First-principles data

Na4KI5 (Immm) by r²SCAN => hole mass (harmonic mean over directions) 0.906 m_e
Br1 K1 (Cmcm) by PBEsol => mean electronic relative permittivity 2.225, long-wavelength refractive index (mean over directions) 1.492 [lab value: Br1 K1 (Fm-3m): refractive index = 1.527 (at 9724 nm, 295.15 K); Br1 K1 (rock-salt, Fm-3m): electronic permittivity = 2.33 (square of optical refractive index)]
Hg1 K1 Te1 Tl1 (F-43m) by PBEsol => mean electron mass 0.28 electron masses
N2 Se1 Zr2 (P6_3/mmc), at 4 GPa by PBEsol (remark: without LO-TO splitting) => top optical phonon 638 cm⁻¹
Al3 La1 Pt4 (R-3m), +1.5% biaxial strain in the (11-20) plane by PET-OMat-S (machine-learned potential) => volume 18 Å³ per atom
orthorhombic Bi2SiO5 (Cmc2_1), -1.5% biaxial strain in the (100) plane by r²SCAN => longest distance from Si to its first shell of neighbours 1.658 Å, strain normal to the (100) plane 1.109 %
ScInSe2 (P63/mmc), -1% biaxial strain in the (0001) plane by PET-OMat-S (machine-learned potential) => energy relative to the unstrained cell 1.260 meV/atom, mean in-plane stress, positive in tension -0.783 GPa
Al2 Cu1 Ti1 (P4/mmm) by revTPSS => density of states within about 0.2 eV of the Fermi level 0.454 states/eV per atom, mean Fermi velocity 4.658 10⁵ m/s
Y3ScAu4 (P4/mmm) by r2SCAN+SOC => density of states within about 0.2 eV of the Fermi level 0.533 states/eV per atom
Pb3 S1 Se2 (C2/c) by HSE06 (remark: doubtful) => hole mass (harmonic mean over directions) 0.137 m_e
NbMoN2 (Pmc21) by HSE06 => calculated band gap 0.0 eV
Ti4Mo3Ir (Pmmm) by HSE06 => calculated band gap 0.0 eV
Mo3 N4 Zr3 (R32) by PET-OMAD-S (machine-learned potential) => energy of formation -1.1 eV per atom
Zr2ZnAl3 (R-3m) by HISS => calculated band gap 0.0 eV
Sn2Cu (I4/mcm) by r2SCAN+SOC => energy of formation 0.2 eV per atom
Bi1 Sb1 Te5 (Cm), -3% uniaxial strain along [010] by LDA => lowest optical phonon at the zone centre (negative if imaginary) 37.94 cm⁻¹
Hf2 Rh3 Sc1 (P4/mmm) by HISS => density of states within about 0.2 eV of the Fermi level 0.497 states/eV per atom
C1 Si1 (P3m1) by non-SCC DFTB (tight binding) => lowest optical phonon at the zone centre (negative if imaginary) 172.8 cm⁻¹
Br1 Cl3 In2 Se1 (Fmm2) by MACE-MPA-0 (machine-learned potential) => energy of formation -0.7 eV per atom
Ag2 Ga1 La2 Si1 (P3m1) by LDA => density of states within about 0.2 eV of the Fermi level 0.801 states/eV per atom
Pd2 V1 W1 (Cmmm) by r²SCAN => density of states within about 0.2 eV of the Fermi level 0.842 states/eV per atom, mean Fermi velocity 3.674 10⁵ m/s, Drude plasma energy (mean over directions) 5.544 eV, resistivity times mean free path, ρλ (mean over directions) 8.255 10⁻¹⁶ Ω m²
Ca2 Co1 In4 Ni1 (Amm2) by LDA (remark: doubtful: it includes the strain energy of another functional's geometry) => energy of formation -0.3 eV per atom
N4 Ti1 V2 Zr1 (Cmmm) by PET-MAD-S 1.6 (machine-learned potential) (remark: not the ground state) => energy of formation -1.5 eV per atom
Mo7Ag (P4/mmm) by EAM (force field) => shear modulus (Hill average) 109.2 GPa, Young's modulus (Hill average) 281.1 GPa, elastic constant C11 364.2 GPa, elastic constant C12 146.7 GPa, elastic constant C13 144.7 GPa, elastic constant C33 383.6 GPa
Ni2 Y1 Zn1 (R-3m) by PBEsol (remark: without LO-TO splitting) => top optical phonon 272 cm⁻¹
Ca2AlN4 (I4/mmm) by LDA => calculated band gap 0.0 eV
Ge1 Pt4 Si3 (Pm) by r²SCAN => mean distance from Si to its 8 nearest neighbours 2.626 Å, mean distance from Ge to its 8 nearest neighbours 2.666 Å
Al1 Co8 Ga1 La2 (Immm) by r²SCAN => volume 16 Å³ per atom
Al1 Nb1 O4 (P2/c), -2% biaxial strain in the (100) plane by PBEsol (remark: without LO-TO splitting) => top optical phonon 830 cm⁻¹
Ti4VC4 (I4/m) by r²SCAN => energy of formation -0.9 eV per atom
Cu4 In1 Sn1 (F-43m) by PBEsol => density of states within about 0.2 eV of the Fermi level 0.234 states/eV per atom
Ba1 Mg3 Se4 (P6_3/mmc) by r²SCAN => hole mass (harmonic mean over directions) 0.389 m_e